crystal, symmetry, case, functional, result
InGaAlAs₃(11-20) surface, "P3m1, trigonal", 4.1 Å film, PBEsol+D3, ionization potential 5.37 eV
Ru₂PSb, "Pmn2₁, orthorhombic", -, GGA-PBE, a 3.141 Å; b lattice parameter 6.466 Å; lattice constant c 6.268 Å; mass density 9.257 g/cm3; mean nearest-neighbour (NN) spacing 2.489 Å; shortest interatomic contact 2.399 Å